DFT results

Formula	System	Functional	Remark	Log10 of the uptake rate on oxidised Ru over that on SiO2 (150 °C)	Log10 of the uptake rate on oxidised Ru over that on SiO2 (250 °C)	Log10 of the uptake rate on oxidised Ru over that on SiO2 (350 °C)
disordered RuO2 layer on Ru(0001), with 3.8 OH per nm² (a model of ruthenium's native oxide) versus amorphous SiO2 with 4.1 OH per nm²	initial uptake of isopropoxodimethylaluminium with no inhibitor, precursor at 10 Pa	transition-state theory on rev-vdW-DF2//r2SCAN+rVV10 (no better than guessing on published processes)	this method missed its lab check on sticking probabilities; first steps on ideal surfaces, not a film's selectivity; one patch of a glass that a learned potential made; the reference surface relaxed to a lower form; the slab has a lower form; this approach missed its lab check on selectivity; uptake on SiO2 may be too high; uptake on oxidised Ru may be too high	0.0	0.0	0.0